{"formula": "α-cristobalite SiO2(101) with 4.9 single silanols per nm²", "case": "band of the bend of CH bonded to two C and Ru (mixed with the skeletal bend at CH bonded to two C and Ru; the 6th highest in wavenumber of 6 such; 5 modes per cell) at the reacting site before the step O-Ru(C5H5)(CO)2* + H2O → O-Ru(OH)(CO)2* + CpH (earlier: RuCpEt(CO)2 binds at O-H and loses Et as C2H6), 1.6 nm² cell", "xc": "r²SCAN+rVV10", "remark": "such values missed their lab check in r2SCAN+rVV10", "ω_harm (lowest mode of the band) [cm⁻¹]": 824, "ω_harm (highest mode of the band) [cm⁻¹]": 875}